Simulation summary

We ran r²SCAN+rVV10 on the reaction Si-O + H2O → Si-OH + H-O of one molecule with one Si-O bond in amorphous carbon-doped silicon oxide (SiCOH) with a methyl/Si molar ratio of unity (represented by Si₂₂C₂₂O₃₃H₆₆) (in the final state after cleaving one typical 1.63 Å bond of a 130° Si–O–Si bridge, attacked Si center with 3 O and 1 C ligands, leaving O linked to 2 Si) (remark: the glass is a bond-switching model) and found that its q_Bader(attacked Si) is 3.15 e, its Bader charge on the leaving O atom is -1.47 e, its Bader charge on the O atom of the molecule is -1.45 e and its Bader charge on the transferred H atom is 0.64 e.

We ran r²SCAN+rVV10 on the perovskite polymorph of BaTiO₃ (film of Cm symmetry, (001) orientation, epitaxially clamped to SrMoO₃) (remark: not checked against measurements) and found that its VBM O fraction is 0.99, its CBM Ti fraction is 0.93 and its CBM O fraction is 0.05.

When the band of the Si-O stretch of OH bonded to Si (mixed with the bend of OH bonded to Si; motion of the slab's own bonds; the lower in wavenumber of 2 such; 4 modes per cell) on Si0.5Ge0.5(100), with OH on each dimer's Si and H on its Ge, on alternate sides of the row (cell area 1.2 nm²) is calculated with DFT-PBEsol (remark: not checked against measurements; one random arrangement of the alloy), the IR intensity per cell from the dynamic dipole normal to the surface is 290 km/mol.

We ran PBE0-D3(BJ)//ωB97X-D3(BJ) on the gas-phase dissociative ionization e⁻ + SnMe2F → SnMe2 + F⁺ + 2 e⁻ (remark: not checked against measurements) and found that its thermodynamic threshold (T = 0 K) is 21.43 eV.

When the reaction aniline → NHPh* + H* (by N-H scission) on amorphous HfO₂ bearing 6.7 fluorine atoms per square nanometer (lateral cell area 1.19 nm², under 10 Pa of gas) is calculated with transition-state theory on r²SCAN+rVV10 (remark: this method missed its lab check on sticking probabilities; includes a rearrangement of the surface; one patch of a glass that a learned potential made; the product can fall back, so it assumes a further step that takes 1 s; the slab has a lower form; with estimated vibrations), the log10 of the net rate per site in s⁻¹ at 150 °C, ignoring competing reactions is -12.7, the log10 of the net rate per site in s⁻¹ at 250 °C, ignoring competing reactions is -10.5, the log10 of the net rate per site in s⁻¹ at 350 °C, ignoring competing reactions is -10.6 and the log10 of the net rate per site in s⁻¹ at 450 °C, ignoring competing reactions is -11.0.

We ran DFT-HSE06 on an O vacancy near the interface of amorphous Al2O3 on amorphous InGaZn4O7 (0.2 Å into the amorphous Al2O3 from interface 1, at a site bonded to 1 Al + 1 Ga + 2 Zn) (remark: one site in one model; one charge is only metastable; a nearby site is lower; a lower state of another sort isn't counted; not converged with the cell's size; a lower structure may be missing; this method missed its lab check; includes rebonding) and found that its vertical transition level relative to the a-InGaZn₄O₇ valence band maximum, q = +1 → +2 is 1.02 eV, its relaxation energy after the vertical transition from charge +1 to +2 is 1.88 eV and its mass-weighted atomic displacement on charge capture or emission, ΔQ (+2/+1) is 10.4 amu^½ Å.

When the arsenic–vacancy pair moving on the nitrogen sublattice in c-BN (path: the lowest for long-range travel, charge +1) is calculated with DFT-HSE06 (remark: not checked against measurements), the lowest eigenvalue of the saddle-point elastic dipole tensor relative to the orientation-averaged ground state (positive for lattice expansion) is -9.3 eV, the intermediate principal value of the saddle-point elastic dipole tensor relative to the orientation-averaged ground state (positive = expansive) is -0.9 eV and the largest eigenvalue of ΔPij = Pij(saddle) − ⟨Pij(ground state)⟩ averaged over orientations (positive for lattice expansion) is 37.6 eV.

When the initial uptake of MoO2Br2 after the inhibitor butanethiol (100 Pa; a full layer wherever it stays) on pristine TiN(100) against an amorphous SiO₂ surface carrying 4.1 OH groups per nm² (precursor partial pressure 10 Pa) is calculated with transition-state theory on rev-vdW-DF2//r²SCAN+rVV10 (no better than guessing on published processes) (remark: this method missed its lab check on sticking probabilities; first steps on ideal surfaces, not a film's selectivity; one patch of a glass that a learned potential made; the limits are for a further step that takes 1 s or no time; the slab has a lower form; this approach missed its lab check on selectivity; uptake on TiN(100) is rough), the lower-bound estimate of the decadic logarithm of the uptake-rate ratio of TiN(100) to SiO₂ at 250 °C is -14.9, the lower-bound estimate of the decadic logarithm of the uptake-rate ratio of TiN(100) to SiO₂ at 400 °C is -11.5, the lower-bound estimate of the decadic logarithm of the uptake-rate ratio of TiN(100) to SiO₂ at 550 °C is -10.4, the upper bound on log10(r_TiN(100)/r_SiO₂) at 250 °C is -11.8, the upper bound on log10(r_TiN(100)/r_SiO₂) at 400 °C is -9.1 and the upper bound on log10(r_TiN(100)/r_SiO₂) at 550 °C is -7.3.

When a pair of neutral B and Co atoms in vacuum (lowest state found, referenced to the free atoms) is calculated with scalar-relativistic MP2 (remark: not checked against measurements), the V(r = 0.35 Å) is 769.1 eV, the V(r = 0.4 Å) is 548.6 eV, the V(r = 0.45 Å) is 400.9 eV, the V(r = 0.5 Å) is 294.7 eV, the V(r = 0.6 Å) is 158.4 eV and the V(r = 0.7 Å) is 84.94 eV.

We ran ωB97X-D3(BJ) on the entrance-channel complex of the gas-phase HfI₄ + SiH₃NHSiH₃ → Hf(N(SiH₃)₂)I3 + HI reaction (singlet; second reactant: a molecular model of an imide bridge; surface modeled: silicon nitride) and found that its entropy minus the summed entropies of the isolated reactants, all at 1 bar and 298 K is -192.4 J/(mol K), its length of the additional Hf-Si bond between the two reactants is 2.95 Å, its MBO(Hf–Si) for the additional bond between reactants 1 and 2 is 0.22, its length of the additional Hf-H bond between the two reactants is 2.32 Å, its MBO(Hf–H) for the additional bond between reactants 1 and 2 is 0.18 and its Hirshfeld charge of the first reactant fragment is -0.17 e.

We ran one-shot HSE06 on r²SCAN+rVV10 orbitals and geometries on a free-standing (100) film of 6 cation layers cut from brookite (Pbca) TiO2 (indexed on a 9.2 × 5.4 × 5.1 Å cell, with 1 H2O taken up on each face per 28 Å² cell) (remark: not checked against measurements; sensitive to the arrangement of H; one-shot gaps come out too wide in this compound; the k-mesh can miss a band edge) and found that its average bulk-based EA of the two surfaces is 3.90 eV.

We ran rev-vdW-DF2//r²SCAN+rVV10 on the etch step *NbO + *F → NbOF(g) (the Nb is an adatom, and takes F from the terrace) on Nb(110) whose terrace holds 0.8 F atoms per nm² (1.23 nm² surface cell) (remark: not checked against measurements; its electronic state is in doubt; the open-shell product is less sure) and found that its overall activation energy with desorption included, taken as the largest climb from any state to a later one is 5.04 eV.

We ran PBE0-D3(BJ)//ωB97X-D3(BJ) on the gas-phase dissociation Ta(NtBu)Br → TaBr + NtBu (remark: not checked against measurements; includes a large, rough spin-orbit shift; a ground state's spin is unsure) and found that its bond cleavage energy at 0 K is 6.03 eV.

When an Si_Hf–V_O pair at the 180° domain wall lying in the (010) plane of the polar o-phase (Pca2₁) of Hf₀.₅Zr₀.₅O₂ (tetragonal distortion pattern retained, polar layers in registry, alternating cation planes along [001], q = 0, defect pair at fractional coordinates (0, 0, 0) and (0.25, -0.25, 0.25) of the nonpolar parent, 3-coordinate O site, 53 Å² of wall per pair, wall migration without oxygen leaving its cation tetrahedron) is calculated with r²SCAN+rVV10 (remark: not checked against measurements), the barrier to domain-wall motion in the defect-free reference, same wall area is 0.141 eV.

We ran DFT-r2SCAN on an O atom (bonded to 2 In, 1 Ga and 1 Zn; 3.06 Å from the defect) at interstitial H (charge -1; as a hydroxyl; nearest metals Ga at 2.4 Å, Ga at 2.6 Å, Zn at 2.9 Å, In at 2.9 Å and Zn at 3.0 Å) in amorphous-phase InGaZnO₄ (remark: such values missed their lab check; a learned potential made the glass; it may ionize in a larger cell; metals trap two of the electrons, and in HSE06 such forms are almost never as stable as charge +1; includes a lasting rearrangement of the glass) and found that its ¹⁷O quadrupole coupling constant (C_Q) is 5.04 MHz and its asymmetry parameter η of the electric field gradient tensor is 0.41.

When gaseous MeOH (name: methanol) is calculated with ωB97M-V//ωB97X-D3(BJ), the O(2p) character of the hole left by vertical ionisation is 75 %, the H(1s) character of the hole left by vertical ionisation is 16 %, the C(2p) character of the hole left by vertical ionisation is 7 % and the root-mean-square orbital radius r_rms of the electron removed by vertical ionization is 1.2 Å.

We ran r²SCAN+rVV10 on the band of the O-H stretch of OH bonded to Si (3 modes per cell) at the reacting site before the step O-H* + Si(nPr)(OMe)3 → O-Si(nPr)(OMe)2* + MeOH on hydroxylated α-cristobalite SiO₂(101) (single silanols, 4.9 OH/nm²) (cell area 1.6 nm²) and found that its average length of the bonds undergoing the stretching vibration is 0.964 Å and its Cartesian harmonic force constant k coupling the two atoms along their bond is 48.9 eV/Å².

When the reaction B2H6(g) → BH3* + BH3(g) (dissociative adsorption; one BH3 stays on the Ga atom) at the two atoms of one dimer (bare Si and bare Ga) on otherwise H-saturated Si(001)(2×1) (2.36 nm² surface cell) is calculated with HSE06-D3(BJ)//r²SCAN+rVV10 with a CCSD(T) cluster correction (remark: not checked against measurements), the binding energy before reaction (negative if bound) is -0.38 eV and the ΔE_rxn from the separated reactants to the separated products is 0.38 eV.

When an ordered alloy with Y on 1 of 6 Al sites in AlN in P63mc (wurtzite structure, neutral Al5YN6 cell of symmetry P31m, in shear on (10-10) along [-12-10], other stresses relaxed) is calculated with DFT-PBEsol, the Cauchy shear stress τ under 21% shear deformation is 12.6 GPa, the Cauchy shear stress τ under 24.5% shear deformation is 12.9 GPa, the Cauchy shear stress τ under 28% shear deformation is 12.7 GPa and the Cauchy shear stress τ under 31.5% shear deformation is 11.8 GPa.

When the gas-phase reaction Nb(NMe2)5 → NbH(NMe2)4 + MeN=CH2 is calculated with PBE0-D3(BJ), the magnitude of the imaginary frequency at the transition state is 106 cm^-1, the d(C-H) of the breaking bond in the transition state is 2.045 Å, the d(Nb-N) of the breaking bond in the transition state is 2.653 Å and the RTS(Nb-H) for bond formation is 1.808 Å.

When atomic F adsorbed on bare tetragonal SrTiO3(001), TiO2-ended (coverage of 0.83 nm⁻²) is calculated with r²SCAN+rVV10 (remark: a self-trapped state could be lower; the gap nearly closes, so it's sensitive to the cell and method; the real surface's reconstruction is left out), the surface deformation energy is 1.14 eV, the interaction energy (E_int) of the distorted fragments, adsorbate and surface is -4.59 eV, the non-local dispersion part of the adsorption energy is -0.06 eV, the ΔZPE of adsorption is 0.06 eV and the maximum harmonic frequency of the adsorbate is 703 cm^-1.

When Al(CH₃CH(CH₃)O)I2(ad) dissociation to Al(CH₃CH(CH₃)O)I(ad) + I(ad) over Al₃Ti(110) (Al termination) is calculated with harmonic transition-state theory on RPBE//rev-vdW-DF2, the log10 of the forward rate constant in s⁻¹ at 200 °C is 11.4, the log10 of the forward rate constant in s⁻¹ at 300 °C is 11.5, the log10 of the forward rate constant in s⁻¹ at 400 °C is 11.7, the log10 of the reverse rate coefficient in s⁻¹ per surface site at 300 °C, for unit coverages of the reacting species is 11.3 and the log10 of the reaction probability per incident gas molecule at 300 °C is 0.0.

When the aqueous cleavage of the Si-Cl bond of Si(OSiH3)2(OH)-Cl (a cluster model of SiO2 with leftover Cl) by F⁻ (associative pathway, 3 additional explicit waters, etchant concentration 1 mol/L) is calculated with ωB97M-V/C-PCM//B3LYP-D4 (remark: this method missed its lab check; the change with temperature is unreliable), the log10 of the Eyring rate constant per bond (s⁻¹) at 80 °C and 1 M etchant is 8.3.

We ran HSE06 on r²SCAN geometries on a Zn atom (neighbours O at 2.00, 2.01, 2.03, 2.31, 2.33 and 2.45 Å; nearest metal Zn at 2.81 Å; 4.63 Å from the defect) at an O vacancy (charge +1; the missing O was bonded to 2 In and 1 Zn; nearest metals Zn at 1.7 Å, In at 1.8 Å, In at 2.3 Å, In at 3.3 Å and Zn at 3.6 Å) in amorphous InZnO_x (In/Zn = 1/2) (remark: not checked against measurements; a learned potential made the glass; the isotropic part lacks core polarization; this form is never the stable one in HSE06) and found that its contact hyperfine coupling to the Zn-67 nucleus is 5.0 MHz, its principal value of A(⁶⁷Zn) with the smallest magnitude is 4.6 MHz, its zinc-67 principal hyperfine parameter A of intermediate magnitude is 4.7 MHz and its ⁶⁷Zn hyperfine tensor eigenvalue of greatest magnitude is 5.7 MHz.